Simulation summary

Crystal & Space group & System & Functional & Remark & Result \\
\hline
Si2Te3 & P-31m, trigonal & nanosheet, number of layers: 1 & DFT-r2SCAN & doubtful: it includes the strain energy of another functional's geometry & energy of formation 0.03 eV per atom \\
RhPt3In & - & (001) slab, thickness ≈ 8 Å, indexed as {110} in the underlying tetragonal cell & DFT-PBEsol & - & lattice constant a 3.925 Å; lattice constant b 19.94 Å; mean distance to the nearest neighbour 2.725 Å; height between the outermost atoms 6.368 Å \\
RbC2O2 & P-1, triclinic & N_C center, substituted fraction x = 1/12 & DFT (LDA) & doubtful & calculated widest gap near the Fermi level 0.996 eV \\
Cd2Hg3SeTe4 & C2 & - & SCAN & doubtful: it includes the strain energy of another functional's geometry & energy of mixing from Cd5SeTe4 and Hg5SeTe4 in the I-4 structure 1.188 meV/atom \\